alpha-germanium, substitutional Ag dopant by DD-RSH-CAM -> distance from the Ag atom to its nearest neighbour, Ge (charge -2) 2.41 Å, displacement of the Ag atom from the lattice site (charge -2) 0.05 Å